Zn2SiF6 (Pa-3) by HSE -> ΔE_f -2.65 eV atom⁻¹
monoclinic PbSc3Te6 (C2/m) by r²SCAN -> ΔE_f -1.13 eV atom⁻¹
orthorhombic Sr2AuTe (Cmcm) by r²SCAN+rVV10, from the Fermi surface -> directionally averaged Drude plasma energy 2.89 eV
tetragonal ordered K1.5Na1.5Bi (P-4m2) by r²SCAN+rVV10 -> ΔE_f -0.52 eV atom⁻¹
tetragonal ordered Hg0.5Zn0.5S (I-42d), bands: hse06, direction: fastest, kelvin: 300, field: 100, length: 50 by ensemble Monte Carlo (on r²SCAN's valleys corrected by HSE06) -> maximum of the electron velocity–field curve 1.87 10⁷ cm/s, electric field to reach 90% of the maximum electron drift velocity 37 kV/cm, field E_p at the maximum of the electron velocity-field characteristic 49 kV/cm, drop in electron drift velocity from its peak to its value at twice the peak field 32 %, electron v_d (100 kV/cm) 1.25 10⁷ cm/s, electron ⟨E⟩ at 100 kV/cm 1.035 eV
monoclinic BeAlSiO3N (P21/m), temperature: 300, grain: 20 by Boltzmann equation in PET-MAD, on a structure that the potential relaxed and DFT didn't -> direction-averaged κ_L for 20 nm grains at 300 K from the phonon BTE with an MLIP 17.22 W/mK
trigonal Tc2Os3C (P-3m1), (10-11) surface by r²SCAN -> surface energy σ 3.60 J/m2
orthorhombic Ta5W4B2 (Cmmm), (111) surface by r²SCAN -> surface energy σ 3.21 J/m2
fingerite (Cu11V6O26) by r²SCAN+U -> ΔE_f -1.56 eV atom⁻¹
tetragonal ScZr4Ru3 (P4/mmm) by GGA-PBEsol -> mean atomic volume 18.2 Å³ per atom
rhombohedral Tl3SbS3 (R3m), (11-20) surface by r²SCAN+rVV10 -> surface energy σ 0.38 J/m2
rhombohedral Ni12Be7 (R-3) by r²SCAN -> mean atomic volume 9.4 Å³ per atom
cubic K3BaNb4O12 (Im-3m) by r²SCAN -> net spin moment 0.00 μ_B/atom
AgCuInGaTe4 (I-4) by strained cells' stresses (r²SCAN+rVV10) -> longitudinal (P-wave) modulus fed into AMSET 77 GPa
Cu5S2Cl3 (Cm) by r²SCAN -> minimum ħω_p over polarizations 1.31 eV, plasma frequency anisotropy ω_p,mid/ω_p,max along the principal axes 0.76, solar absorptance of a flat surface 68 %, visible light transmission (VLT) at 200 nm film thickness 14 %, plasmonic quality factor −ε_1/ε_2 at 555 nm 0.00, spectral reflectance at 555 nm 7 %
cubic Ti2CoCu (Fm-3m) by r²SCAN, at 300 K with vibrations -> phonon-corrected volume V at 300 K from the r2SCAN meta-GGA 14.03 Å³ per atom
cubic RaNbO3 (Pm-3m), (211) surface by r²SCAN -> surface energy σ 1.30 J/m2
trigonal YHfTaO6 (P312) by r²SCANh -> ε(0) 21.8
YMnAsO6 (P312), temperature: 300 by Boltzmann equation in r²SCAN (remark: without scattering by spins) -> mean κ_lat at T = 300 K obtained by solving the phonon Boltzmann equation with r2SCAN force constants 13.98 W/mK, lattice thermal conductivity along the least conductive direction at 300 K (BTE, r2SCAN) 11.55 W/mK, κ_ph anisotropy ratio (max/min, 300 K, r2SCAN-BTE) 1.31
rhombohedral Li3Hf3Ta2Co5Ge5 (R3m), temperature: 600, bands: hse06, doping: 21 by Boltzmann transport at a constant relaxation time (r²SCAN's bands fitted to HSE06's, with spin-orbit coupling) -> Seebeck coefficient at 600 K and an electron concentration of 10²¹ cm⁻³ in the constant relaxation time approximation -175 μV K⁻¹, electron conductivity effective mass at n = 10²¹ cm⁻³ and 600 K 2.61 m_e, Fermi surface complexity factor at an electron concentration of 10²¹ cm⁻³ and 600 K 1.8, peak thermoelectric power factor (PF) for electrons at 600 K with a constant relaxation time of 10 fs 32.8 μW/(cm K²), (S²σ)_max for electron doping along the highest-PF axis (CRTA, τ = 10 fs, T = 600 K) 46.9 μW/(cm K²), ratio of the maximum n-type power factor along the best axis to the worst-axis power factor at the same carrier concentration and 600 K 9.9
orthorhombic barium nickel pyrophosphate (Pnma) by r²SCAN+rVV10 -> net spin moment 0.00 μ_B/atom
RuP4 (C2/c), temperature: 600, bands: hse06, carriers: holes, doping: 19 by r²SCAN's bands fitted to HSE06's (with spin-orbit coupling) -> E_g of the adopted band structure in HSE06 with spin-orbit interaction 1.51 eV
SnGe3S4 (R3) by r²SCANh -> ε(0) 14.6
Nb6C5H (C2/m) by anisotropic Eliashberg theory in r²SCAN -> anisotropic Eliashberg T_c (r2SCAN) 10.6 K